First-principles data

1. MnIrP in F4̄3m, #216: DFT-r2SCAN volume per atom 15.3 Å³/atom
2. CeGaSb₂ in C222₁, #20: DFT-PBE volume per atom 26.9 Å³/atom